Ir2Zn6Ga (C2/m) / r²SCAN / n(Ga 4p) per atom summed over filled states: 2.8 / centroid of the occupied Ga 4p PDOS (EF = 0): -4.95 eV
Ir4RuTi5 (P4/mmm, tetragonal) / r²SCAN (remark: elastically unstable) / D_calc: 12.4 g/cc
LiPF6 (lithium hexafluorophosphate) (R-3, rhombohedral) / r²SCAN / mean Bader atomic volume of lithium: 3.0 Å³ / mean Bader atomic volume of phosphorus: 2.1 Å³ / mean Bader atomic volume of fluorine: 13.4 Å³
C14H8CuN8 (Cc, monoclinic) / HSE06 / calculated VBM–CBM gap: 3.67 eV
ThCeK2Se4 (P2/m, monoclinic) / r2SCAN+rVV10 / cell volume per atom: 30.4 A^3/atom
Fe2Pd3Au (P4/mmm) / r²SCAN / stiffness matrix element C11: 243 GPa / stiffness matrix element C12: 115 GPa / stiffness matrix element C13: 152 GPa / stiffness matrix element C33: 223 GPa / stiffness matrix element C44: 66.8 GPa / stiffness matrix element C66: 29.5 GPa
InPdTm (P-62m, hexagonal) / r²SCAN / R at λ = 450 nm: 50 % / R at λ = 550 nm: 46 % / R at λ = 633 nm: 51 % / R at λ = 650 nm: 52 %
Al3C (R-3m) / r²SCAN / mean Bader atomic volume of aluminum: 11.8 Å³ / mean Bader atomic volume of carbon: 17.8 Å³
Bi12InRh4 (Im-3, cubic) / r2SCAN+rVV10 / Rh 4d contribution to N(EF) in states per eV per Rh atom: 0.40 / In 5s contribution to N(EF) in states per eV per In atom: 0.037 / In 5p contribution to N(EF) in states per eV per In atom: 0.67 / Bi 6s contribution to N(EF) in states per eV per Bi atom: 0.055 / Bi 6p contribution to N(EF) in states per eV per Bi atom: 0.22
La2CoCuAu (Cmcm) / r²SCAN / E_form: -0.35 eV/atom
TlSbO3 (P-31c) / r2SCAN+rVV10 / basal-plane hole effective mass: 0.97 m_0 / hole eff. mass (c direction): 0.65 m_0
InPd2BaSi (P4/nmm, tetragonal) / r²SCAN / plasma energy: 4.25 eV / root mean square (RMS) electron velocity on the Fermi surface: 4.80 ×10⁵ m/s / electrical resistivity times electron MFP: 14.3 ×10⁻¹⁶ Ω m² / minimum plasma frequency: 3.38 eV / maximum plasma energy ħω_p: 4.63 eV / electrical resistivity times electron mean free path (ρ·λ) for transport along the best axis: 11.8 ×10⁻¹⁶ Ω m²
Y2SiO7C (P-1, triclinic) / r²SCAN / C–O nearest-neighbor distance: 1.28 Å / Si–O nearest-neighbor distance: 1.61 Å / Y–O nearest-neighbor distance: 2.25 Å
OsRb2CsO4 (I-4m2, tetragonal) / r²SCAN / Vzz(Cs): 4.90 ×10²¹ V/m² / quadrupole asymmetry parameter for cesium: 0.68 / Cs NQCC (absolute value): 0.406 MHz / position of the highest-frequency peak in the cesium NQR spectrum: 0.083 MHz / Vzz(O): 10.0 ×10²¹ V/m² / quadrupole asymmetry parameter for oxygen: 0.20
ordered CuI0.5Cl1.5 (Pm, monoclinic) / r2SCAN+rVV10 / mh* along b: 0.46 m_0 / hole effective mass along the a axis: 1.6 m_0
CaLaRu2Si2 (P4mm) / r²SCAN / n(Si 3p) per atom summed over filled states: 2.9 / centroid of the occupied Si 3p PDOS (EF = 0): -3.22 eV